Simulation summary

Co3Ta in I4/mmm by DFT-PBEsol => formation enthalpy -0.22 eV/atom
NTi2Zn MAX phase by PET-OMAD-S (machine-learned potential) => formation enthalpy -1.17 eV/atom